Compound	Space group	Method	Remark	Result
FePt8	I4/mmm	MACE-MPA-0 (machine-learned potential)	-	shear modulus (VRH average) 73.37 GPa; Hill-averaged Young's modulus 200.7 GPa; C11 361.1 GPa; C12 180.5 GPa; C13 220.3 GPa; C33 314.8 GPa
BiZnMgSbN4	Pc, #7	MACE-MPA-0+D3(BJ) (machine-learned potential)	doubtful: it relaxed to a cell whose proportions differ from the given one's by over 8%	shear modulus (VRH average) 35.58 GPa; Hill-averaged Young's modulus 97.37 GPa; frequency of the highest optical mode at Γ in the computed cell 598.4 1/cm; energy of mixing ΔE_mix (reference states: Mg2BiSbN4 and Zn2BiSbN4, both in space group Pmn21) 0.515 meV/atom; Hill-averaged Poisson ratio 0.368; isotropic aggregate V_P 5.063 km s⁻¹
ordered Ru8Si0.5Ge0.5	C2/m, #12	MACE-MPA-0 (machine-learned potential)	-	shear modulus (VRH average) 127.3 GPa; Hill-averaged Young's modulus 328.3 GPa; frequency of the highest optical mode at Γ in the computed cell 213.2 1/cm; energy of mixing ΔE_mix (reference states: Ru8Ge and Ru8Si, both in space group I4/mmm) 0.905 meV/atom; Hill-averaged Poisson ratio 0.290; isotropic aggregate V_P 6.156 km s⁻¹
Ru3TaTi2	Cmmm, #65	PET-OMat-S (machine-learned potential)	-	shear modulus (VRH average) 92.75 GPa; Hill-averaged Young's modulus 243.8 GPa; Hill-averaged Poisson ratio 0.314; isotropic aggregate V_P 5.672 km s⁻¹; transverse acoustic velocity v_T in polycrystalline form 2.953 km s⁻¹; Debye temperature from elastic constants 398.1 K
Cs3RbCd4O2Se4	P1	SevenNet-0 (machine-learned potential)	-	shear modulus (VRH average) 10.05 GPa; Hill-averaged Young's modulus 25.98 GPa; frequency of the highest optical mode at Γ in the computed cell 475.3 1/cm; energy of mixing ΔE_mix (reference states: Cs2Cd2OSe2 and Rb2Cd2OSe2, both in space group C2/m) 1.097 meV/atom; Hill-averaged Poisson ratio 0.293; isotropic aggregate V_P 2.640 km s⁻¹
AuMnAg14	P-1, #2	PET-OMat-S (machine-learned potential)	-	shear modulus (VRH average) 22.87 GPa; Hill-averaged Young's modulus 63.11 GPa; frequency of the highest optical mode at Γ in the computed cell 162.9 1/cm; energy of mixing ΔE_mix (reference states: Ag7Au and Ag7Mn, both in space group C2/m) -8.874 meV/atom; Hill-averaged Poisson ratio 0.380; isotropic aggregate V_P 3.381 km s⁻¹
Al3Co5	Cmmm, #65	EAM (force field)	-	shear modulus (VRH average) 88.07 GPa; Hill-averaged Young's modulus 216.5 GPa; Hill-averaged Poisson ratio 0.229; isotropic aggregate V_P 5.854 km s⁻¹; transverse acoustic velocity v_T in polycrystalline form 3.469 km s⁻¹; Debye temperature from elastic constants 519.9 K
Ni4Pt4Co	I4/mmm, #139	MACE-MPA-0 (machine-learned potential)	-	shear modulus (VRH average) 76.66 GPa; Hill-averaged Young's modulus 205.7 GPa; C11 328.9 GPa; C12 148.1 GPa; C13 181.4 GPa; C33 272.1 GPa
ordered Ga0.75Al0.25P0.75As0.25	Pm, #6	DFT-PBEsol	-	shear modulus (VRH average) 47.73 GPa; Hill-averaged Young's modulus 119.7 GPa; Hill-averaged Poisson ratio 0.254; empirically estimated Vickers hardness 7.207 GPa; isotropic aggregate V_P 5.991 km s⁻¹; transverse acoustic velocity v_T in polycrystalline form 3.440 km s⁻¹
ordered LiGaSTe0.25Se0.75	P1, #1	PET-OMat-S (machine-learned potential)	-	shear modulus (VRH average) 19.87 GPa; Hill-averaged Young's modulus 50.67 GPa; frequency of the highest optical mode at Γ in the computed cell 384.1 1/cm; energy of mixing ΔE_mix (reference states: LiGaSTe and LiGaSSe, both in space group Cc) 4.802 meV/atom; Hill-averaged Poisson ratio 0.276; isotropic aggregate V_P 4.208 km s⁻¹
ordered Li2BeSn0.25Ge0.75	P-43m, #215	MACE-MPA-0 (machine-learned potential)	-	shear modulus (VRH average) 48.20 GPa; Hill-averaged Young's modulus 113.1 GPa; frequency of the highest optical mode at Γ in the computed cell 460.6 1/cm; energy of mixing ΔE_mix (reference states: Li2BeSn and Li2BeGe, both in space group F-43m) 6.369 meV/atom; Hill-averaged Poisson ratio 0.173; isotropic aggregate V_P 5.887 km s⁻¹
ordered Mg0.5Hg0.5Te	C2/c, #15	PET-MAD-S 1.6 (machine-learned potential)	-	shear modulus (VRH average) 9.86 GPa; Hill-averaged Young's modulus 24.51 GPa; Hill-averaged Poisson ratio 0.243
AlMoVNb	Ama2, #40	PET-OMAD-S (machine-learned potential)	-	shear modulus (VRH average) 72.39 GPa; Hill-averaged Young's modulus 190.2 GPa; frequency of the highest optical mode at Γ in the computed cell 346.4 1/cm; energy of mixing ΔE_mix (reference states: V2MoAl and Nb2MoAl, both in space group Ama2) 36.23 meV/atom; Hill-averaged Poisson ratio 0.314; isotropic aggregate V_P 6.040 km s⁻¹
Co6PdPt5	Immm, #71	EAM (force field)	-	shear modulus (VRH average) 66.41 GPa; Hill-averaged Young's modulus 181.9 GPa; frequency of the highest optical mode at Γ in the computed cell 250.5 1/cm; Hill-averaged Poisson ratio 0.370; isotropic aggregate V_P 4.567 km s⁻¹; transverse acoustic velocity v_T in polycrystalline form 2.077 km s⁻¹
ordered PbS0.75Se0.25	Pmmn, #59	PET-OMat-S (machine-learned potential)	-	shear modulus (VRH average) 25.26 GPa; Hill-averaged Young's modulus 64.47 GPa; Hill-averaged Poisson ratio 0.276; isotropic aggregate V_P 3.302 km s⁻¹; transverse acoustic velocity v_T in polycrystalline form 1.836 km s⁻¹; Debye temperature from elastic constants 200.9 K
Ga2Al3PSb3As	C2	MACE-MPA-0 (machine-learned potential)	-	shear modulus (VRH average) 29.36 GPa; Hill-averaged Young's modulus 75.52 GPa; frequency of the highest optical mode at Γ in the computed cell 364.3 1/cm; energy of mixing ΔE_mix (reference states: Ga2Al3PAs4 and Ga2Al3PSb4, both in space group Imm2) 9.372 meV/atom; Hill-averaged Poisson ratio 0.286; empirically estimated Vickers hardness 4.433 GPa